Computed values

Compound, Case, Functional, Remark, Result
CH3CHC(O)CHCCHC* dissociation to CH2CHC(O)CHCCHC* + H* at the (0001) surface of ruthenium, -, rev-vdW-DF2, -, "C-H bond length in the transition state (breaking bond) 1.39 Å; magnitude of the TS imaginary frequency with the slab atoms held fixed 479 cm^-1; q_Bader(ads) at the TS -1.34 e; ZPE correction to Ea,fwd -0.12 eV"
*CH3CH(CH3)CH3 → *CH3C(CH3)CH3 + *H on the N/Ti-terminated TiN(100) facet, -, rev-vdW-DF2, -, "C-H bond length in the transition state (breaking bond) 1.61 Å; magnitude of the TS imaginary frequency with the slab atoms held fixed 362 cm^-1; q_Bader(ads) at the TS -0.16 e; ZPE correction to Ea,fwd -0.14 eV"
the reaction CH2CHCH2* → CH2CHCH* + H* on Rh(211), -, rev-vdW-DF2, -, "C-H bond length in the transition state (breaking bond) 1.64 Å; magnitude of the TS imaginary frequency with the slab atoms held fixed 763 cm^-1; q_Bader(ads) at the TS -0.23 e; ZPE correction to Ea,fwd -0.16 eV"
the reaction CCHCHCHO* → CCHCHCO* + H* on W(110), -, rev-vdW-DF2, -, "C-H bond length in the transition state (breaking bond) 1.48 Å; magnitude of the TS imaginary frequency with the slab atoms held fixed 856 cm^-1; q_Bader(ads) at the TS -2.07 e; ZPE correction to Ea,fwd -0.14 eV"
the reaction Mo(C2H5)I3* → Mo(C2H4)I3* + H* on Mo(110), -, rev-vdW-DF2, -, "C-H bond length in the transition state (breaking bond) 1.40 Å; magnitude of the TS imaginary frequency with the slab atoms held fixed 697 cm^-1; q_Bader(ads) at the TS -1.57 e; ZPE correction to Ea,fwd -0.21 eV"
"CH3C(CH2)NCHC* -> CH2C(CH2)NCHC* + H* on δ-Ni2Si(100) with Ni termination, in the b < a < c setting", -, rev-vdW-DF2, the surface itself rearranges, "C-H bond length in the transition state (breaking bond) 1.64 Å; magnitude of the TS imaginary frequency with the slab atoms held fixed 931 cm^-1; q_Bader(ads) at the TS -1.70 e; ZPE correction to Ea,fwd -0.15 eV"
CHCHCHCHCC* dissociation to CCHCHCHCC* + H* at the (111) surface of copper, -, rev-vdW-DF2, -, "C-H bond length in the transition state (breaking bond) 1.70 Å; magnitude of the TS imaginary frequency with the slab atoms held fixed 891 cm^-1; q_Bader(ads) at the TS -1.04 e; ZPE correction to Ea,fwd -0.14 eV"
decomposition step of surface-bound cyclic CH2CH2CH2CHCH to cyclic CH2CH2CHCHCH plus adsorbed H on Co(0001), -, rev-vdW-DF2, -, "C-H bond length in the transition state (breaking bond) 1.51 Å; magnitude of the TS imaginary frequency with the slab atoms held fixed 852 cm^-1; q_Bader(ads) at the TS -0.42 e; ZPE correction to Ea,fwd -0.16 eV"
decomposition step of surface-bound cyclic C(CH3)CH2CH2CH2CH to cyclic C(CH3)CH2CH2CHCH plus adsorbed H on Pt(111), -, rev-vdW-DF2, -, "C-H bond length in the transition state (breaking bond) 1.50 Å; magnitude of the TS imaginary frequency with the slab atoms held fixed 774 cm^-1; q_Bader(ads) at the TS 0.24 e; ZPE correction to Ea,fwd -0.15 eV"
*CH3CHNCH3 → *CH3CNCH3 + *H on the Al/Rh-terminated RhAl(110) facet, -, rev-vdW-DF2, -, "C-H bond length in the transition state (breaking bond) 1.50 Å; magnitude of the TS imaginary frequency with the slab atoms held fixed 664 cm^-1; q_Bader(ads) at the TS -0.61 e; ZPE correction to Ea,fwd -0.13 eV"
reaction CH3O* → HCHO* + H* on Ru/Si-terminated CsCl-type RuSi(110), -, rev-vdW-DF2, -, "C-H bond length in the transition state (breaking bond) 1.69 Å; magnitude of the TS imaginary frequency with the slab atoms held fixed 740 cm^-1; q_Bader(ads) at the TS -0.90 e; ZPE correction to Ea,fwd -0.15 eV"
the reaction CH3CH* → CH2CH* + H* on Si-terminated tetragonal MoSi2(112), -, rev-vdW-DF2, -, "C-H bond length in the transition state (breaking bond) 1.64 Å; magnitude of the TS imaginary frequency with the slab atoms held fixed 1013 cm^-1; q_Bader(ads) at the TS -1.15 e; ZPE correction to Ea,fwd -0.16 eV"
H loss from adsorbed CH3CH2C to give CH3CHC* and H* on β-Mo2N(001) with Mo/N termination, -, rev-vdW-DF2, -, "C-H bond length in the transition state (breaking bond) 1.74 Å; magnitude of the TS imaginary frequency with the slab atoms held fixed 683 cm^-1; q_Bader(ads) at the TS -1.10 e; ZPE correction to Ea,fwd -0.12 eV"
reaction Ni(CH2CHCH2)(Cp)* → Ni(cyclo[CCHCHCHCH])(CH2CHCH2)* + H* on Al/Ni-terminated NiAl(110), -, rev-vdW-DF2, -, "C-H bond length in the transition state (breaking bond) 1.47 Å; magnitude of the TS imaginary frequency with the slab atoms held fixed 699 cm^-1; q_Bader(ads) at the TS -0.32 e; ZPE correction to Ea,fwd -0.17 eV"
reaction C2H4* + O* → CH2CH* + OH* on the Ir(111) surface, -, rev-vdW-DF2, -, "C-H bond length in the transition state (breaking bond) 1.37 Å; d(H–O) at the transition state for the incipient bond 1.24 Å; magnitude of the TS imaginary frequency with the slab atoms held fixed 1464 cm^-1; q_Bader(ads) at the TS -0.69 e; ZPE correction to Ea,fwd -0.17 eV"
the reaction CH3CCH3* → CH3CCH2* + H* on Si-terminated C49-TiSi2(021) (axes a < c < b), -, rev-vdW-DF2, -, "C-H bond length in the transition state (breaking bond) 1.53 Å; magnitude of the TS imaginary frequency with the slab atoms held fixed 590 cm^-1; q_Bader(ads) at the TS -1.18 e; ZPE correction to Ea,fwd -0.15 eV"
reaction Sc(acac)3* → Sc(CH3C(O)CHC(CH2)O)(acac)2* + H* on Al/Sc-terminated Al3Sc(111), acac: acetylacetonate, rev-vdW-DF2, -, "C-H bond length in the transition state (breaking bond) 1.56 Å; magnitude of the TS imaginary frequency with the slab atoms held fixed 909 cm^-1; q_Bader(ads) at the TS -4.01 e; ZPE correction to Ea,fwd -0.17 eV"
elementary step CH3CNCH3* + * → CH3CNCH2* + H* on θ-CuAl2(001) with Al termination, -, rev-vdW-DF2, -, "C-H bond length in the transition state (breaking bond) 1.74 Å; magnitude of the TS imaginary frequency with the slab atoms held fixed 512 cm^-1; q_Bader(ads) at the TS -2.14 e; ZPE correction to Ea,fwd -0.14 eV"
the reaction CH3NHC* → CH2NHC* + H* on Si-terminated CoSi2(111), -, rev-vdW-DF2, -, "C-H bond length in the transition state (breaking bond) 1.53 Å; magnitude of the TS imaginary frequency with the slab atoms held fixed 1284 cm^-1; q_Bader(ads) at the TS -0.97 e; ZPE correction to Ea,fwd -0.17 eV"
reaction Co(CH3CH(CH2)CH3)Cl* → Co(CH3C(CH2)CH3)Cl* + H* on Al/Co-terminated CoAl(110), -, rev-vdW-DF2, "the barrier may be too low, as DFT didn't follow the whole path; the saddle is mainly another motion than the bond's breaking", "C-H bond length in the transition state (breaking bond) 1.29 Å; magnitude of the TS imaginary frequency with the slab atoms held fixed 52 cm^-1; q_Bader(ads) at the TS -0.91 e; ZPE correction to Ea,fwd -0.01 eV"